Simulation summary

| Crystal | Space group | System | Functional | Remark | Result |
|---|---|---|---|---|---|
| Mg3La2Pd2 | - | thin (100)-oriented layer, approximately 14 Å thick, indexed in the ordered unit cell, with Ce on the outermost La sites | DFT (PBEsol) | - | DOS near EF (about ±0.2 eV) 1.463 states/eV per atom; degree of spin polarisation around EF 54.12 %; maximum atom-resolved spin moment 1.075 μB |
| CoAgAl | I4mm, #107 | (110) slab, 8.2 Å thick | EV93 | - | DOS near EF (about ±0.2 eV) 0.755 states/eV per atom |
| PbCdSnTe3 | Imm2, #44 | (100) slab, 6.6 Å thick | DFT (PBEsol) | doubtful | DOS near EF (about ±0.2 eV) 0.349 states/eV per atom |
| Pt2NiCu3 | C2/m, #12 | - | DFT-LDA | - | DOS near EF (about ±0.2 eV) 0.596 states/eV per atom |
| L21 ScNi2Ga | - | (110) slab, 10.5 Å thick | DFT-LDA | - | DOS near EF (about ±0.2 eV) 0.684 states/eV per atom |
| PtPdCu2 | Fm-3m | (110) surface, 10.5 Å film | r2SCAN+SOC | - | DOS near EF (about ±0.2 eV) 1.083 states/eV per atom |
| SmNi2B2C | I4/mmm, #139 | - | DFT (PBEsol) | - | DOS near EF (about ±0.2 eV) 1.665 states/eV per atom; degree of spin polarisation around EF 79.94 %; maximum atom-resolved spin moment 5.238 μB |
| TaCo | Cmcm, #63 | (010) slab, 12.4 Å thick | r2SCAN+rVV10 | - | DOS near EF (about ±0.2 eV) 1.035 states/eV per atom |